Simulation summary

formula; symmetry; case; method; remark; result
Sn4GeSeTe4 (11-20) surface; R3m, rhombohedral; thickness t = 4.3 Å; GGA-PBEsol; -; surface energy γ 0.27 J/m²
VN; P63/mmc; -; DFT-LDA; -; density of states N(E) averaged over approximately EF ± 0.4 eV 0.514 states/eV per atom
Ge4TeSe3; -; 2D form; DFT-LDA; -; formation energy from the elements -0.05 eV per atom
TlGaTe2; I4/mcm; -; GGA-PBE; -; B0 21 GPa
LaYNb2O8; P2, monoclinic; -; r2SCAN meta-GGA; -; average electron effective mass 1.88 m_0
W4SeTe7; P3m1; Sb substituting for W (site 2 of 4), 1 in 12; SevenNet-0 (machine-learned potential); doubtful: it includes the strain energy of another functional's geometry; ΔE_sub 1.11 eV
GaAl5As6; C2/m; neutral As interstitial, 36-atom cell, from the pure elements; PBE+D4; doubtful: it includes the strain energy of another functional's geometry; E_f 1.15 eV
NiAs-type chromium antimonide (10-10) surface; P6_3/mmc, hexagonal; thickness t = 3.4 Å; PET-OMat-S (machine-learned potential); -; surface energy γ 0.86 J/m²